When the (201) surface plane of scandium magnesium silicide Sc2MgSi2 [P4/mbm, #127] (top layer Si, then Sc) is calculated with r2SCAN, the vacuum work function is 4.0 eV.
When W on the Ba site in tetragonal barium titanate is calculated with r²SCAN with HSE06 band edges (remark: further charges may be stable; By its imaginary polar vibration the perfect crystal would distort at 0 K, and these numbers are for the undistorted form), the no. of unpaired electrons for defect charge +4 is 0.00, the no. of unpaired electrons for defect charge +3 is 1 and the no. of unpaired electrons for defect charge +2 is 2.
When Sn on the Bi site in pentabismuth heptaoxide nitrate (Bi5O7(NO3)) [P2_1/c, #14] (site 4e at 0.3 0.56 0.41) is calculated with HSE06, the (+1/-1) thermodynamic transition level above the valence band edge is 2.02 eV and the (+1/-1) thermodynamic transition level below the conduction band edge is 1.89 eV.
When a neutral Cu vacancy in MgCuP [Pnma] (Cu-rich) is calculated with r2SCAN, the defect formation enthalpy ΔHf is -0.1 eV.